compound; space group; functional; volume [Å³ per atom]
Rb4TlBr5; I4; PBEsol; 39.0
Sc2PdAg; Immm; r2SCAN; 18.8